Simulation summary

When AlH(CH3)2(a) → Al(CH3)2(a) + H(a) on Al-terminated Al3Ta(110) predosed to a coverage of 5.7 I atoms/nm² (slab cell with a surface area of 1.4 nm²) is calculated with optB88-vdW//rev-vdW-DF2 (remark: the same calculation in rev-vdW-DF2 missed its lab check on clean surfaces' barriers; an adsorbed state may be short-lived), the forward barrier E_a,fwd, referenced to the adsorbed reactant is 0.44 eV and the activation energy of the reverse reaction from the separately adsorbed products is 0.87 eV. We ran r2SCAN+rVV10 on Zn0.67Mg0.33O:Li (layered hexagonal, planarity enforced, Li = 8.33% of cations, compensating V_O = 4.17% of O sites) (zero pressure, one Zn28Mg16Li4O46 SQS) (remark: not checked against measurements) and found that its a lattice parameter is 3.450 angstrom and its c-axis lattice constant is 4.305 angstrom. We ran r²SCAN on an O atom (bonded to 1 Ga and 2 Zn; 3.97 Å from the defect) at interstitial H (charge +1; as a hydroxyl; nearest metals Zn at 2.4 Å, Ga at 2.4 Å, Zn at 2.4 Å, Ga at 2.6 Å and Zn at 3.0 Å) in amorphous Ga-Zn oxide (Ga:Zn = 1:1) (remark: such values missed their lab check; a learned potential made the glass) and found that its C_Q(¹⁷O) is 5.06 MHz and its electric field gradient asymmetry parameter is 0.11. When WF6 adsorbate on a fluorinated wz-ZnO(0001) slab with 5.6 bridging F per nm² (undissociated, 0.92 molecules/nm²) is calculated with ωB97M-V//r2SCAN+rVV10 (remark: not checked against measurements; the slab has an unscreened polarization field; at best metastable, as a reacted form is lower in r2SCAN+rVV10; a bond of the surface opens), the ΔE_ads (negative means binding) is -1.09 eV. When an Al atom (bonded to H and 2 C, and to 2 O of the surface) of intact adsorbed AlHMe2 on monoclinic HfO2(-111) hydroxylated to 2.3 bridged and 2.3 terminal OH groups/nm² (at a coverage of 0.76/nm²) is calculated with r2SCAN ΔSCF on r2SCAN+rVV10 geometries (remark: its lab check passed, but had no case like this; its calibration, in a metal, may not carry over; a bond of the surface opens), the E_B(Al 2p3/2) (adsorbate-free surface E_vac = 0, calibrated to one experimental line) is 78.15 eV. When a Sb dopant on a Hf site (Sb_{Hf}) in zircon-type HfSiO4 (charge 0, spin 1/2, about D2d symmetry, nucleus: Sb with 8 O at 2.15 to 2.32 Å, part of the defect and with the most spin) is calculated with HSE (remark: this charge is never the stable one), the ¹²¹Sb quadrupolar coupling constant C_Q is -53.4 MHz, the asymmetry parameter η is 0.00, the integrated spin magnetization in the atom's Voronoi volume is 0.355 electrons, the site-projected net spin of s character (PAW sphere) is 0.468 electrons, the p-projected spin magnetization within the atom's PAW sphere is -0.005 electrons and the atomic d spin population ρ_d (PAW sphere) is -0.004 electrons. When the complex formed by an O vacancy defect and a La dopant on a Hf site (Vac_{O}–La_{Hf}) in ordered Hf0.5Zr0.5O2 in Pc (polar orthorhombic phase, Hf and Zr in alternate (001) planes, charge 0, spin 1/2, on the O site with 2 Hf and 1 Zr at a mean 2.11 Å, about C1 symmetry, nucleus: O with 1 Hf at 2.10 Å, 2 Zr at 2.13 to 2.26 Å and 1 La at 2.49 Å, 5.95 Å from the atom with the most spin) is calculated with r2SCAN on HSE06 geometries (remark: the sign means little, as η is near 1), the ¹⁷O C_Q is -1.37 MHz. We ran r²SCAN on an O atom (bonded to 2 In and 2 Zn; to 1 In and 2 Zn without the defect; 3.27 Å from the defect) at an O vacancy (charge 0; the missing O was bonded to 2 In and 2 Zn; nearest metals Zn at 1.5 Å, In at 1.9 Å, In at 2.3 Å, Zn at 2.3 Å and Zn at 3.5 Å) in amorphous mixed oxide of indium, gallium and zinc in the atomic proportions 3:1:1 (remark: such values missed their lab check; a learned potential made the glass; it may ionize in a larger cell) and found that its C_Q(¹⁷O) is 3.64 MHz and its electric field gradient asymmetry parameter is 0.54. When interstitial Zr in monoclinic ZrO2 in P21/c (net spin 0 μB at charge +2 and 1 μB at charge +1) is calculated with DD-r2SCAN (remark: a lower electronic state was found; the host also self-traps holes; such values missed their lab check), the emission FWHM at 0 K for hole capture in charge state +1 is 0.47 eV. We ran r2SCAN on HSE06 geometries on B on Al's site next to S on N's site in wurtzite AlN in P63mc (charge 0, spin 1/2, about Cs symmetry, nucleus: S with 3 Al at 2.18 to 2.21 Å, part of the defect, 2.52 Å from the atom with the most spin) (remark: this charge is never the stable one; the isotropic part lacks core polarization) and found that its isotropic ³³S hyperfine constant is 1.37 MHz and its ³³S axial hyperfine coupling constant b (where A∥ = a + 2b) is 0.17 MHz. We ran PBE0-D3(BJ)/SMD//B3LYP-D4 on the oxidation of GeH(GeH3)(SiH3)-GeH3 (a cluster analogue of SiGe) at its Ge-Ge linkage by H2O2 in aqueous media (microsolvated by 3 additional waters, 1 mol/L etchant, concerted oxidation) (remark: this method missed its lab check; another saddle is lower in this method; ωB97M-V's barriers for Ge and SiGe are far above those from measured etch rates) and found that its per-bond log10 TST rate (rate in s⁻¹) for 1 M etchant at T = 25 °C is -16.1. We ran PBEsol ΔSCF on r2SCAN+rVV10 geometries on a C atom (in C2H6GaO3; bonded to 3 H and Ga) of the adsorbed product of the step O-GaMe2* + O3 → O-GaMe(OOOMe)* (earlier: GaMe3 binds at O-H and loses Me as CH4) on hydroxylated (010) face of beta-Ga2O3 bearing 5.8 terminal and 5.8 bridging OH groups per square nanometer (at a coverage of 0.73/nm²) (remark: not checked against measurements; the product may have lower forms) and found that its C 1s BE shift relative to C coordinated to 3 H and one Ga in trimethylgallium (TMG) vapor is -0.17 eV. When an ordered monolayer of the amine C18H39N (R-NH2 → RNH2*, R = octadecyl) on bare CoSi2(111), ending in a Si-Co-Si trilayer (2-molecule cell, 4.1 molecules/nm²) is calculated with optB88-vdW on rev-vdW-DF2 geometries (remark: not checked against measurements; noisy by about 0.05 eV), the Φ_bare is 5.32 eV. We ran DD-PBE0 on HSE06 geometries on the complex formed by a H interstitial defect and a H interstitial defect (H_{i}–H_{i}) in rutile TiO2 (charge 0, spin 1, about C1 symmetry, nucleus: Ti with 6 O at 1.99 to 2.04 Å, 7.49 Å from the atom with the most spin) (remark: not checked against measurements) and found that its C_Q(⁴⁷Ti) is 21.1 MHz. When the gas-phase dissociation CoCp(CO)(thf)⁺ → Co(CO)(thf)⁺ + Cp (thf: tetrahydrofuran) is calculated with ωB97M-V//ωB97X-D3(BJ) (remark: not checked against measurements; the double hybrid and the other functionals disagree), the 0 K dissociation energy is 2.77 eV. When the complex formed by a Zn vacancy defect and a Sn dopant on a Ga site (Vac_{Zn}–Sn_{Ga}) in monoclinic InGaZnO4 in P2/m (ordered cations, spin moment of 1 μB in the 0 charge state and 0 μB in the -1 charge state) is calculated with HSE (remark: one charge is never the lowest (negative U)), the generalised configuration coordinate offset ΔQ between the 0 and -1 charge states is 2.62 amu^½ Å and the maximum atomic displacement between charge states 0 and -1 is 0.12 angstrom. When a Ga atom (bonded to 5 O; 3.93 Å from the defect) at an O vacancy holding one H (charge -1; as H on metal; the missing O was bonded to 2 In and 1 Ga; nearest metals Zn at 1.6 Å, Ga at 1.7 Å, In at 2.3 Å, In at 2.5 Å and In at 3.7 Å) in amorphous mixed oxide of indium, gallium and zinc in the atomic proportions 1:2:1 is calculated with HSE06 on r2SCAN geometries (remark: such values missed their lab check; a learned potential made the glass; metals trap two of the electrons, and in HSE06 such forms are almost never as stable as charge +1; the sign means little, as η is near 1), the NQCC C_Q for Ga-71 is 18.6 MHz. We ran binary-encounter-Bethe (BEB) theory on Hartree-Fock orbitals with an ωB97M-V threshold on gaseous WO2Br2 (name: dibromodioxotungsten) (remark: not checked against measurements) and found that its electron-impact TICS at 12 eV is 0.0339 Å². We ran r2SCAN ΔSCF on r2SCAN+rVV10 geometries on a Zr atom (bonded to 3 N and 5 C) of intact adsorbed ZrCp(NMe2)3 on bare (100)-oriented germanium surface with asymmetric dimers in a primitive (2×2) pattern (at a coverage of 0.78/nm²) (remark: not checked against measurements; less sure for a transition metal in a compound) and found that its initial-state part of the Zr 3d5/2 shift (relative to Zr bonded to 3 N and 5 C in gaseous ZrCp(NMe2)3) is 3.16 eV. When the complex formed by an O interstitial and an Al dopant on an Y site (O_{i}–Al_{Y}) in bixbyite Y2O3 (most stable configuration of each charge state) is calculated with HSE (remark: it may have changed its form; not checked against measurements), the defect level (0/-2) above E_v with +2% biaxial strain in the (001) plane, in the energetically preferred orientation is 2.234 eV. When the complex formed by a N vacancy defect and a Mn dopant on a Ga site (Vac_{N}–Mn_{Ga}) in wurtzite GaN in P63mc (charge -1, spin 2, about C1 symmetry, nucleus: Ga with 3 N at 1.96 to 2.00 Å, 2.82 Å from the atom with the most spin) is calculated with HSE (remark: may be spin-contaminated; the isotropic part lacks core polarization), the gallium-69 hyperfine parameter along the principal axis of weakest coupling is -88.8 MHz, the gallium-69 hyperfine parameter along the principal axis of second-strongest coupling is -91.8 MHz and the ⁶⁹Ga A-tensor eigenvalue of largest magnitude is -100 MHz. We ran GGA-PBEsol on the band of the As-H stretch of AsH2 bonded to Si (the lower in wavenumber of 2 such; one mode per cell) at the reacting site after the step AsH3(g) → AsH2* + H* (at the two atoms of one dimer (bare Si and bare Sn)) on clean Si(001)-2×1 (2.4 nm² cell) (remark: not checked against measurements; the product may have lower forms; rough, from few k-points) and found that its per-cell infrared absorption intensity summed over x and y in the surface plane is 26 km/mol. When an adlayer of C2H5 on Al-terminated Ni2Al3(10-11) (1.21 nm² cell) is calculated with rev-vdW-DF2 (remark: a forced packing, past saturation), the Φ at 9.1 adsorbates per nm² is 4.26 eV, the layer-averaged Bader charge of the adsorbates at a surface density of 9.1 nm⁻² is -0.69 e, the Φ at 9.9 adsorbates per nm² is 4.19 eV and the layer-averaged Bader charge of the adsorbates at a surface density of 9.9 nm⁻² is -0.69 e. We ran LDA on r2SCAN+rVV10 geometries on a short-circuited Ti(0001)/ZrO2(001)/Ti(0001) capacitor with a polar Pca2_1 film (t = 8 cation layers, hcp Ti strained to film, monodomain, abrupt interfaces, P = 0 for cubic fluorite) (remark: not checked against measurements; the film became distorted at an interface) and found that its out-of-plane E-field in the film (negative if depolarizing) is -1.7 MV/cm. When the complex formed by a C dopant on a Si site and an Al dopant on a Si site (C_{Si}–Al_{Si}) in α-quartz SiO2 in P3221 (total magnetic moment 2 μB for q = +1 and 1 μB for q = 0) is calculated with DD-r2SCAN + one-dimensional multiphonon theory with HSE06 coupling (remark: the carrier changes its orbital on the way; from an extrapolated curve; near or past the s-wave limit, so it only shows fast capture; such values missed their lab check badly, and real capture can be far faster), the hole-capture cross section of the 0 charge state at 300 K, direct multiphonon process is 9.1e-15 cm². When an O atom (bonded to 2 In and 1 Ga at 1.83 to 2.14 Å) in amorphous indium gallium oxide with an atomic In:Ga ratio of 2:1 (quenched structure 4, no defects) is calculated with HSE06 on r2SCAN geometries (remark: such values missed their lab check; a learned potential made the glass), the C_Q(¹⁷O) is 5.76 MHz. When acac ligand loss from Al(C2H5)2(acac)* to give Al(C2H5)2* and acac* on RuAl(110) with Al/Ru termination (acac: acetylacetonate) is calculated with r2SCAN+rVV10//rev-vdW-DF2 (remark: this method puts whole depositions too far uphill; the slab's lower magnetic state isn't used), the ΔE of reaction with adsorbates at infinite separation is 0.52 eV. We ran HSE06 on r2SCAN geometries on a Ga atom (bonded to 4 O at 1.79 to 1.94 Å) in amorphous In-Ga-Zn oxide (In:Ga:Zn = 1:1:4) (defect-free, quenched sample 6) (remark: such values missed their lab check; a learned potential made the glass) and found that its NQCC C_Q for Ga-71 is -30.4 MHz. We ran r2SCAN with HSE06 band edges on an Ag dopant on a Ga site (Ag_{Ga}) in cubic ordered Ga0.25Al0.75P in P-43m (ordered alloy) (remark: less sure for a partly filled d or f shell; may be too deep) and found that its (+/0) level relative to the valence band maximum is 0.25 eV and its (+/0) level's depth below the conduction band minimum is 2.06 eV. We ran harmonic transition-state theory on r2SCAN+rVV10//rev-vdW-DF2 on the reaction N2H4* → NH2NH* + H* on Rh(111) precovered with 9.9 CO per nm² (1.01 nm² cell) (remark: the same calculation in rev-vdW-DF2 missed its lab check on clean surfaces' barriers; the slab's lower magnetic state isn't used) and found that its log10 of the rate constant of the forward reaction in s⁻¹ at 200 °C is -0.5, its log10 of the rate constant of the forward reaction in s⁻¹ at 300 °C is 2.0, its log10 of the rate constant of the forward reaction in s⁻¹ at 400 °C is 3.7 and its log10 of the site-normalized backward rate constant in s⁻¹ at unit coverages, 300 °C is 3.5. When the gas-phase dissociation SeMe(NEt2)⁺ → Se(NEt2)⁺ + CH3 is calculated with ωB97M-V//ωB97X-D3(BJ) (remark: not checked against measurements; the ion is at best metastable), the 0 K dissociation energy is 2.57 eV. We ran rev-vdW-DF2//r2SCAN+rVV10 on the ligand transfer F* + Ga(NMe2)3 → NMe2* + GaF(NMe2)2, which hands NMe2 to a top Zr atom (originally bonded to 6 F) on β-ZrF4(-111) (1.80 nm² cell) (remark: not checked against measurements) and found that its reactant adsorption energy before reaction (negative means binding) is -1.25 eV, its reaction energy at infinite separation of both reactants and products is 0.10 eV, its energy of the adsorbed products relative to the separated reactants, before desorption is -0.68 eV and its desorption energy of the gaseous reaction product is 0.78 eV.